orthorhombic zinc germanium nitride (space group Pna21) | DFT (r2SCAN) | N a-axis RMS displacement at 298 K 0.064 Å | rms displacement of N along the b axis at 298 K 0.063 Å | rms vibrational amplitude of nitrogen in the c direction at 298 K 0.063 Å
Ti2AlC MAX phase (space group P63/mmc) | DFT (r2SCAN) | rms vibrational amplitude of titanium in the c direction at 298 K 0.055 Å | rms vibrational amplitude of titanium in a direction perpendicular to c at 298 K 0.054 Å | rms vibrational amplitude of aluminum in the c direction at 298 K 0.065 Å | rms vibrational amplitude of aluminum in a direction perpendicular to c at 298 K 0.094 Å | rms vibrational amplitude of carbon in the c direction at 298 K 0.067 Å | rms vibrational amplitude of carbon in a direction perpendicular to c at 298 K 0.058 Å
monoclinic Cu2ScO4 (space group C2/c) | DFT (r2SCAN) | Cu a-axis RMS displacement at 298 K 0.067 Å | rms displacement of Cu along the b axis at 298 K 0.059 Å | rms vibrational amplitude of copper in the c direction at 298 K 0.067 Å | Sc a-axis RMS displacement at 298 K 0.066 Å | rms displacement of Sc along the b axis at 298 K 0.068 Å | rms vibrational amplitude of scandium in the c direction at 298 K 0.066 Å
triclinic BaCo4InO7 (space group P1) | r²SCAN+U | Ba a-axis RMS displacement at 298 K 0.116 Å | rms displacement of Ba along the b axis at 298 K 0.111 Å | rms vibrational amplitude of barium in the c direction at 298 K 0.129 Å | Co a-axis RMS displacement at 298 K 0.087 Å | rms displacement of Co along the b axis at 298 K 0.087 Å | rms vibrational amplitude of cobalt in the c direction at 298 K 0.090 Å
orthorhombic CuRhGeS4 (space group Imma) | DFT (r2SCAN) | Cu a-axis RMS displacement at 298 K 0.094 Å | rms displacement of Cu along the b axis at 298 K 0.097 Å | rms vibrational amplitude of copper in the c direction at 298 K 0.096 Å | Rh a-axis RMS displacement at 298 K 0.061 Å | rms displacement of Rh along the b axis at 298 K 0.058 Å | rms vibrational amplitude of rhodium in the c direction at 298 K 0.058 Å
tetragonal Np(P2S6)2 (space group I41/a) | DFT (r2SCAN) | rms vibrational amplitude of neptunium in the c direction at 298 K 0.092 Å | rms vibrational amplitude of neptunium in a direction perpendicular to c at 298 K 0.134 Å | rms vibrational amplitude of phosphorus in the c direction at 298 K 0.105 Å | rms vibrational amplitude of phosphorus in a direction perpendicular to c at 298 K 0.146 Å | rms vibrational amplitude of sulfur in the c direction at 298 K 0.134 Å | rms vibrational amplitude of sulfur in a direction perpendicular to c at 298 K 0.171 Å
monoclinic sodium manganese silicate (space group Pc) | r²SCAN+U | Na a-axis RMS displacement at 298 K 0.129 Å | rms displacement of Na along the b axis at 298 K 0.118 Å | rms vibrational amplitude of sodium in the c direction at 298 K 0.117 Å | Mn a-axis RMS displacement at 298 K 0.099 Å | rms displacement of Mn along the b axis at 298 K 0.092 Å | rms vibrational amplitude of manganese in the c direction at 298 K 0.098 Å
orthorhombic erbium manganite | r²SCAN+U | O a-axis RMS displacement at 298 K 0.076 Å | rms displacement of O along the b axis at 298 K 0.076 Å | rms vibrational amplitude of oxygen in the c direction at 298 K 0.073 Å
monoclinic titanium tetrachloride (space group P21/c) | r²SCAN+rVV10 | Ti a-axis RMS displacement at 298 K 0.174 Å | rms displacement of Ti along the b axis at 298 K 0.169 Å | rms vibrational amplitude of titanium in the c direction at 298 K 0.175 Å | Cl a-axis RMS displacement at 298 K 0.217 Å | rms displacement of Cl along the b axis at 298 K 0.214 Å | rms vibrational amplitude of chlorine in the c direction at 298 K 0.216 Å
triclinic KAlAs2O7 (space group P-1) | DFT (r2SCAN) | K a-axis RMS displacement at 298 K 0.186 Å | rms displacement of K along the b axis at 298 K 0.193 Å | rms vibrational amplitude of potassium in the c direction at 298 K 0.235 Å | Al a-axis RMS displacement at 298 K 0.071 Å | rms displacement of Al along the b axis at 298 K 0.068 Å | rms vibrational amplitude of aluminum in the c direction at 298 K 0.075 Å
hexagonal Ba3SrRe2O9 (space group P63/m) | DFT (r2SCAN) | rms vibrational amplitude of barium in the c direction at 298 K 0.102 Å | rms vibrational amplitude of barium in a direction perpendicular to c at 298 K 0.093 Å | rms vibrational amplitude of strontium in the c direction at 298 K 0.066 Å | rms vibrational amplitude of strontium in a direction perpendicular to c at 298 K 0.073 Å | rms vibrational amplitude of rhenium in the c direction at 298 K 0.067 Å | rms vibrational amplitude of rhenium in a direction perpendicular to c at 298 K 0.063 Å
molysite (ferric chloride) | r²SCAN+U+rVV10 | rms vibrational amplitude of iron in the c direction at 298 K 0.139 Å | rms vibrational amplitude of iron in a direction perpendicular to c at 298 K 0.116 Å | rms vibrational amplitude of chlorine in the c direction at 298 K 0.140 Å | rms vibrational amplitude of chlorine in a direction perpendicular to c at 298 K 0.132 Å